Calculations on CaCo₂Si₂N (I4/mmm) with r2SCAN yield a formation energy from the elements of -0.74 eV atom⁻¹.
Calculations on Pt₂AuCu (R3̄m) with r2SCAN yield a formation energy from the elements of -0.09 eV atom⁻¹.